GGA-PBEsol gives TiW (Pm3̄m) (-1.2% uniaxial strain along [111]) a minimum optical phonon frequency ω_min at the Γ point (imaginary modes negative) of 252.8 1/cm. GGA-PBE predicts that ZnMn₂Te₄ (Fd3̄m) (-0.75% biaxial strain in the (111) plane) has a magnetization M of 1.1 μB/atom. rev-vdW-DF2 gives Ge2SSe (Amm2) a volume of 22 Å^3/atom. GGA-PBEsol gives Cd₃Ga₂O₆ (R3m) (+3% uniaxial strain along [11-20]) a volume of 13 Å^3/atom. EAM (force field) gives WAl5 (P6322) a Hill-averaged shear modulus GH of 23.32 GPa, an E_VRH of 63.33 GPa, a second-order elastic constant C11 of 117.2 GPa, a second-order elastic constant C12 of 66.64 GPa, a second-order elastic constant C13 of 46.95 GPa and a second-order elastic constant C33 of 113.9 GPa. GGA-PBE predicts that ZnSiN2 (P3m1) has a θD from the mean sound velocity of 662.8 K. MACE-MPA-0 (machine-learned potential) gives WMn (Pm-3m) a Hill-averaged shear modulus GH of 73.41 GPa, an E_VRH of 199.3 GPa, a total-energy difference E − E_Cmmm of -6.41 meV atom⁻¹, a Poisson's ratio νH in the Hill approximation of 0.357, a longitudinal sound velocity vl (polycrystalline) of 4.707 km s⁻¹ and a vt (polycrystal) of 2.219 km s⁻¹. GW (G0W0 from PBE) gives SnSi3 (P-4m2) (+2.25% uniaxial strain along [110], other dimensions held) a calculated band gap of 0.6 eV. GGA-PBEsol predicts that TaNbC₂ (Imma) (remark: doubtful) has an electronic DOS in a window of about ±0.4 eV centered on the Fermi energy of 0.332 states/eV per atom. GGA-PBEsol gives lithium manganese(III) oxide (Fddd) (-1.5% biaxial strain in the (001) plane) (remark: doubtful) an average electron effective mass of 1.73 mₑ. LDA gives CsRbLi₄Cl₆ (C2/m) (+1% biaxial strain in the (001) plane) an average electron effective mass of 0.42 mₑ. PET-OMat-S+D3(BJ) (machine-learned potential) predicts that NaLiCu₂Se₂ (Immm) (+2% biaxial strain in the (001) plane, other dimensions held) has a strain energy per atom of 2.698 meV atom⁻¹ and a mean in-plane stress σ∥ (positive = tensile) of 0.890 GPa. r²SCAN gives LiNbO3-type magnesium metasilicate (+2.4% biaxial strain in the (0001) plane) a calculated smallest valence-to-conduction band gap at the same k-point of 5.397 eV. Experiment gives unstrained MgSiO3 (enstatite, Pbca) a band gap of 8.8 eV (300 K, normal-incidence specular reflectance). GGA-PBEsol predicts that WMoO6 (I4/mmm) (at 7.5 GPa) has a cell parameter a of 5.319 Å, a unit cell dimension c of 15.06 Å, a ρ of 5.861 g/cm3 and a nearest-neighbor distance averaged over all atoms of 1.867 Å. r²SCAN predicts that Na₈Al₃InPb₄ (P6̄m2) has an electronic DOS in a window of about ±0.4 eV centered on the Fermi energy of 0.441 states/eV per atom. r²SCAN predicts that InMnO₃ (Pnma) has a magnetization M of 0.8 μB/atom.